DFT results

- F-terminated α-cristobalite SiO2(101) (4.9 F nm⁻²), etch step (*O)2SiF2 + CHF3(g) → (*O)SiF3 + *OCHF2 (CHF3 breaking the Si-O back bond; once the site has reacted with 1 HF), 1.63 nm² cell: rev-vdW-DF2//r2SCAN+rVV10 (remark: r2SCAN+rVV10 missed its lab check on barriers) energy barrier from the adsorbed reactants to the transition state 2.56 eV, TS energy relative to isolated reactants 2.36 eV, reverse barrier height 2.20 eV, effective activation energy Ea,eff (greatest rise from any state to any later state) 2.56 eV
- bare TiN(100), reaction [C6H6N]* + MoOCl4 → Cl* + [C6H6N]MoOCl3 at a full inhibitor layer of aniline (bound by aniline → C6H6N* + ½ H2; 4.5 per nm²), 1.78 nm² cell: r2SCAN+rVV10 (remark: not checked against measurements; an unconfirmed saddle; its electronic state is in doubt; other bonds change too; the adsorbed precursor is ionized, so this holds only at about one per cell) Ea from the adsorbed state 0.38 eV
- β-Si3N4(0001) surface terminated with 6.0 OH nm⁻² and 6.0 NH nm⁻², reaction O-H* + Hf(MeCp)2Me2 → O-Hf(MeCp)2Me* + CH4 (Hf(MeCp)2Me2 = dimethylbis(methylcyclopentadienyl)hafnium), 1.50 nm² cell: HSE06-D3(BJ)//r2SCAN+rVV10 (remark: r2SCAN+rVV10 missed its lab check on barriers; the slab has a lower form) Ea from the adsorbed state 0.54 eV, ETS relative to the separated reactants -0.32 eV
- F-Si(100) surface (2×1, 1 F on each dimer atom), etch step (*Si)2(*SiF)SiF + ClF(g) → (*Si)(*SiF)SiF2 + *SiCl (ClF breaking the Si-Si back bond), 1.18 nm² cell: rev-vdW-DF2//r2SCAN+rVV10 (remark: r2SCAN+rVV10 missed its lab check on barriers; a lower path may exist) energy barrier from the adsorbed reactants to the transition state 0.24 eV, TS energy relative to isolated reactants -0.02 eV, reverse barrier height 3.71 eV, effective activation energy Ea,eff (greatest rise from any state to any later state) 0.24 eV
- hydroxylated monoclinic ZrO2(-111), with 4.5 bridging OH per nm², carrying the product of MoCl5 → MoCl4* + Cl*, reaction MoCl4* + H2 → MoHCl3* + HCl, 1.33 nm² cell: rev-vdW-DF2//r2SCAN+rVV10 (remark: not checked against measurements; an unconfirmed saddle; the precursor's own reaction is doubtful; the reference surface relaxed to a lower form) Ea from the adsorbed state 1.41 eV, ETS relative to the separated reactants 1.29 eV
- β-ZrF4(100) slab with one ZrF4 unit added, ligand transfer F* + Al(CH3)3 → CH3* + AlF(CH3)2, which hands CH3 to the added Zr atom (originally bonded to 6 F), 1.54 nm² cell: RPBE//r2SCAN+rVV10 (remark: r2SCAN+rVV10 missed its lab check on barriers; a lower path may exist) intrinsic activation energy (relative to the adsorbed reactant) 0.67 eV, transition state energy with respect to the separated reactants 0.37 eV, Ea,rev (from the adsorbed products) 0.98 eV
- Ge(100)-(2×1), with one H on each dimer atom, reaction Ge-H* + Hf(NMe2)4 → Ge-Hf(NMe2)3* + HNMe2 (ligand exchange on a hydrogen-ended surface), 1.28 nm² cell: HSE06-D3(BJ)//r2SCAN+rVV10 (remark: not checked against measurements) activation barrier from the adsorbed state 0.31 eV, ETS relative to separated reactants -0.52 eV, activation energy of the reverse reaction starting from the adsorbed products 0.57 eV, energetic span of the reaction path, desorption included (largest rise from any state to a later one) 0.33 eV
- clean platinum (111) surface, reaction MoOF4 → MoOF3* + F*, 1.07 nm² cell: RPBE//r2SCAN+rVV10 (remark: r2SCAN+rVV10 missed its lab check on barriers; its electronic state is in doubt) Ea from the adsorbed state 1.20 eV, ETS relative to the separated reactants 1.61 eV
- Si2N2O (amorphous, surface groups per nm²: 1.7 NH2, 3.4 OH, 3.4 NH), etch step (*NH)2(*O)Si(OH) + H2O(g) → (*NH)(*O)Si(OH)2 + *NH2 (H2O breaking the Si-N back bond), at the Si that starts bonded to O at 1.62, O at 1.66, N at 1.70 and N at 1.73 Å, whose 1.73 Å bond breaks, 1.18 nm² cell: HSE06-D3(BJ)//r2SCAN+rVV10 (remark: r2SCAN+rVV10 missed its lab check on barriers; its edge-sharing tetrahedra may be unusually reactive; one patch of a glass that a learned potential made; one site of one small amorphous model; the surface is metastable, as it has a lower form) energy barrier from the adsorbed reactants to the transition state 1.55 eV, TS energy relative to isolated reactants 0.84 eV, reverse barrier height 1.64 eV
- clean ruthenium (0001) surface, reaction C2H5O* → C2H5* + O* at a full inhibitor layer of ethanol (bound by EtOH → C2H5O* + ½ H2; 5.7 per nm²), 1.57 nm² cell: rev-vdW-DF2//r2SCAN+rVV10 (remark: r2SCAN+rVV10 missed its lab check on layers' densities and losses; the reference surface relaxed to a lower form) activation energy barrier 1.40 eV
- H-covered Si(110) surface, apart from the reacting sites, reaction C2H2(g) → C2H2* (addition to dangling bonds; one C atom bonds to each site) at two top atoms that surface each other across a trough (bare Ge and bare Ge), 1.25 nm² cell: HSE06-D3(BJ)//r2SCAN+rVV10 (remark: r2SCAN+rVV10 missed its lab check on barriers; a lower path may exist) activation barrier from the adsorbed state 0.11 eV, ETS relative to separated reactants -0.10 eV, activation energy of the reverse reaction 2.26 eV, ΔE‡_overall, largest rise from any state to a subsequent one 0.11 eV
- amorphous Al2O3 with 7.2 OH per nm², reaction W(CO)6 → W(CO)5* + CO, 1.11 nm² cell: rev-vdW-DF2//r2SCAN+rVV10 (remark: r2SCAN+rVV10 missed its lab check on barriers; includes a surface proton's move; one patch of a glass that a learned potential made; other bonds change too; the slab has a lower form) Ea from the adsorbed state 1.30 eV
- clean copper (111) surface, reaction Mo(MeCp)(CO)2(NO) → Mo(MeCp)(CO)2* + NO* (Mo(MeCp)(CO)2(NO) = dicarbonyl(methylcyclopentadienyl)(nitrosyl)molybdenum), 0.88 nm² cell: RPBE//r2SCAN+rVV10 (remark: r2SCAN+rVV10 missed its lab check on barriers; a structure isn't fully relaxed) Ea from the adsorbed state 0.88 eV, ETS relative to the separated reactants 2.07 eV
- clean InAs(110), reaction Te (adatom) + As (top layer) → Te (top layer) + As (adatom) (an adatom's exchange into the top layer), 1.57 nm² cell: HSE06-D3(BJ)//r2SCAN+rVV10 (remark: not checked against measurements; a lower path may exist) reaction barrier 1.21 eV, activation energy of the reverse reaction 0.79 eV
- clean molybdenum (110) surface, reaction Zr(NMe2)4 → Zr(NMe2)3* + NMe2* (Zr(NMe2)4 = tetrakis(dimethylamido)zirconium), 1.12 nm² cell: rev-vdW-DF2//r2SCAN+rVV10 (remark: r2SCAN+rVV10 missed its lab check on barriers; a higher saddle may lie on the way; crowded by its periodic images) Ea from the adsorbed state 0.45 eV
- amorphous HfO2 surface bearing 6.7 OH groups per nm², reaction O-H* + Hf(NEtMe)4 → O-Hf(NEtMe)3* + HNEtMe (Hf(NEtMe)4 = tetrakis(ethylmethylamido)hafnium) at a full inhibitor layer of acetic acid (bound by AcOH + OH* → C2H3O2* + H2O; 6.7 per nm²), less one molecule per cell,, 1.19 nm² cell: optB88-vdW//r2SCAN+rVV10 (remark: not checked against measurements; a surface atom is drawn up, over an unknown barrier; crowded by its periodic images; from a constrained structure, not a true saddle; one patch of a glass that a learned potential made; the true top may be higher) Ea from the adsorbed state 0.89 eV
- clean NiAl(110) surface, etch step Cl2(g) → 2 Cl (each on 1 Al and 2 Ni) (Cl2 breaking its Cl-Cl bond), 0.92 nm² cell: r2SCAN+rVV10 (remark: not checked against measurements; no saddle was found) reaction barrier with respect to the path's starting point 0.00 eV
- clean InAs(110), reaction Mg (adatom) + In (top layer) → Mg (top layer) + In (adatom) (an adatom's exchange into the top layer), 1.57 nm² cell: RPBE//r2SCAN+rVV10 (remark: not checked against measurements) reaction barrier 0.88 eV, activation energy of the reverse reaction 1.39 eV
- amorphous InGaZnO4 with 6.9 OH per nm², reaction O-H* + MoO2Cl2 → O-MoO2Cl* + HCl (first ligand exchange), 1.16 nm² cell: RPBE//r2SCAN+rVV10 (remark: r2SCAN+rVV10 missed its lab check on barriers; one patch of a glass that a learned potential made) activation barrier from the adsorbed state 0.71 eV, ETS relative to separated reactants 0.59 eV, activation energy of the reverse reaction starting from the adsorbed products 0.37 eV, energetic span of the reaction path, desorption included (largest rise from any state to a later one) 0.71 eV
- Ge(001)-(2×1):H, reaction PH3(g) + H* → PH2* + H2(g) (exchange with a surface group; the two bonds swap partners) at a surface Sn atom next to Ge, 2.56 nm² cell: rev-vdW-DF2//r2SCAN+rVV10 (remark: not checked against measurements) activation barrier from the adsorbed state 1.52 eV, ETS relative to separated reactants 1.35 eV, activation energy of the reverse reaction starting from the adsorbed products 1.86 eV, energetic span of the reaction path, desorption included (largest rise from any state to a later one) 1.52 eV